DFT results

| Compound | Symmetry | System | Functional | Remark | Shortest Al–S separation, defect charge 0 [Å] | Aluminum displacement from the lattice site in the 0 charge state [Å] |
|---|---|---|---|---|---|---|
| 1T-HfS2 | P-3m1 | Al on Hf's site | r2SCAN+rVV10 | this charge state isn't settled | 2.39 | 0.16 |